{"formula": "a-InGaZnO4 (cooling rate 270 K/ps)", "case": "Zn atom (with a share of the trapped electrons; neighbours O at 1.90, 1.97 and 2.48 Å; nearest metal Zn at 2.68 Å; 1.4 Å from the defect) at an O vacancy (charge 0; the missing O was bonded to 1 In and 2 Zn; nearest metals Zn at 1.4 Å, In at 1.7 Å, Zn at 1.8 Å, In at 3.2 Å and Zn at 3.5 Å)", "xc": "DFT-r2SCAN", "remark": "such values missed their lab check; a learned potential made the glass; the structure isn't a minimum in HSE06", "electric quadrupole interaction constant C_Q(⁶⁷Zn) [MHz]": 41.3, "ηQ": 0.35}